Computed values

Pt₂Zn₂Sn (P-3m1, #164) | DFT-HSE06 | calculated band gap: 0.0 eV
Sr5CaMg2Ag4 (I4/mmm) | DFT-r2SCAN | energy of formation: -0.2 eV/atom
LuBiO₃ (R-3, #148) | DFT-HSE06 | calculated band gap: 3.7 eV
layered LiMoO₂ (R-3m, #166), at a pressure of 4 GPa | DFT-PBEsol | volume: 9 Å³/atom